Computed values

CaNi2Ga2, slab model of the (100) surface, about 8 Å thick, with Sr for the outermost Ca; GGA-PBEsol; mean nearest-neighbour distance 2.449 angstrom; thickness excluding van der Waals radii 6.476 angstrom; substituent–host NN distance in the slab 3.107 angstrom
AuAlS2 (space group R-3m); WC; directionally averaged hole effective mass (harmonic mean) 0.614 mₑ